At the r²SCAN+rVV10 level, the reaction [CHO2]* + MoCl5 → Cl* + [CHO2]MoCl4* at a full inhibitor layer of HCOOH (bound by HCOOH + OH* → CHO2* + H2O; 4.5 per nm²) on amorphous Al2O3 film surface with an areal OH density of 7.2/nm² (1.11 nm² periodic slab model) (remark: an unconfirmed saddle; one patch of a glass that a learned potential made; the slab has a lower form) shows a reacting Mo···O separation at the transition state of 2.03 Å, a reacting Cl···Al separation at the transition state of 2.39 Å, a reacting Mo···Cl separation at the transition state of 2.47 Å and a reacting O···Al separation at the transition state of 2.73 Å.